Calculated properties

HSE run on sinoite (N2OSi2), oxygen–vacancy defect pair (ON–VSi) (remark: O_N–v_Si can rearrange into a lower defect) finished: trap level E_t − E_v (+/0) = 1.35 eV, trap depth E_c − E_t (+/0) = 5.26 eV, trap level E_t − E_v (0/-) = 1.99 eV, trap depth E_c − E_t (0/-) = 4.62 eV, trap level E_t − E_v (-/2-) = 3.13 eV, trap depth E_c − E_t (-/2-) = 3.47 eV
r²SCAN run on Gd2O7Ti2 (space group C2/m, no. 12) finished: volume per atom = 15 A^3/atom
r2SCAN+rVV10 with HSE06 band edges run on P2Sr2Zn (space group Cmc2_1, no. 36), native phosphorus interstitial (P_i) (remark: further charges may be stable) finished: zero-phonon transition energy for electron capture by the q = +1 defect = 0.77 eV, Franck-Condon shift d_FC for capture of an electron by a center of charge +1 = 0.71 eV, average vibrational quantum for electron capture by a centre of charge +1 = 17 meV, lower bound to the Huang-Rhys S factor for electron capture at a centre in charge state +1 = 41.7, classical nonradiative multiphonon (NMP) barrier for electron capture in charge state +1 = 0.00 eV
DD-RSH-CAM run on defect chalcopyrite ZnGa2Se4 (space group I-4), Si on Ga's site, site 2c at 0 0.5 0.25 (remark: further charges may be stable) finished: trap level E_t − E_v (+/-) = 2.85 eV, trap depth E_c − E_t (+/-) = 0.13 eV
HSE run on H10N4NiO8S2 (space group P-1, no. 2), (010)-oriented surface, outermost layer H, subsurface O, from the bulk band edges finished: electron affinity χ = 1.8 eV
r²SCAN run on La5O12Ta2 (space group C2/m, no. 12), (11-2)-oriented surface, outermost layer O, subsurface TaO4, from the bulk band edges finished: electron affinity χ = 1.7 eV
r²SCAN run on AsLaO4 (space group I4_1/a, no. 88), neutral vacancy on the oxygen sublattice (VO), μ_O at the O-rich limit finished: E_f (unrelaxed) = 3.80 eV, net magnetic moment change Δμ = 0.0 μB
r²SCAN run on GeNi5 (space group C2/m, no. 12), (11-2)-oriented surface, outermost layer GeNi5, subsurface GeNi5 finished: mean of the two principal surface stresses (tension positive) = 2.9 N/m
r²SCAN run on GeNb5 (space group Cmmm, no. 65), (110)-oriented surface, outermost layer Nb, subsurface Nb and Nb finished: electron work function = 4.0 eV
r²SCAN run on chalcopyrite As2BeSi, neutral vacancy on the silicon sublattice (VSi), μ_Si at the Si-rich limit (remark: ends as As on Si's site beside a vacancy of As) finished: defect formation enthalpy ΔH_f = 3.1 eV
r2SCAN with HSE06 band edges run on O12Sc6Te (space group R-3, no. 148), carbon at the oxygen position (CO), 18f site at (0.03, 0.19, 0.88) finished: trap level E_t − E_v (4+/3+) = 2.06 eV, trap depth E_c − E_t (4+/3+) = 3.35 eV, trap level E_t − E_v (3+/2+) = 2.08 eV, trap depth E_c − E_t (3+/2+) = 3.33 eV, trap level E_t − E_v (2+/+) = 2.61 eV, trap depth E_c − E_t (2+/+) = 2.80 eV
r2SCAN+rVV10 run on SeTa2Te2 (space group C2/m, no. 12) finished: volume per atom = 25 A^3/atom
HSE run on NbS3-I (space group P-1), Br on S's site, site 2i at 0.04 0.13 0.84 finished: trap level E_t − E_v (+/-) = 0.47 eV, trap depth E_c − E_t (+/-) = 0.62 eV
r2SCAN+rVV10 run on Al2BaTe4 (space group P4/nbm, no. 125), (110)-oriented surface, outermost layer half a plane of Ba, subsurface Te finished: γ_surf = 0.4 J m⁻²
r2SCAN with HSE06 band edges run on Sr2ZnMoO6 (space group I4/m), Li on Sr's site, in the growth that favours it most (remark: further charges may be stable) finished: midgap formation energy = 1.80 eV
r2SCAN+U+rVV10 run on BrClTi (space group Pmn2_1, no. 31) finished: NN Ti–Cl separation = 2.56 Å, NN Ti–Br separation = 2.70 Å